{"formula": "Sr2InBi5", "sg": "Cmmm", "xc": "PET-MAD-S 1.6 (machine-learned potential)", "remark": "without LO-TO splitting", "highest phonon wavenumber at q = 0 (without LO–TO splitting) [1/cm]": 120}
{"formula": "cubic NbMoRuPt", "sg": "No. 216", "xc": "PET-OMat-S (machine-learned potential)", "heat of formation [eV atom⁻¹]": 0.02}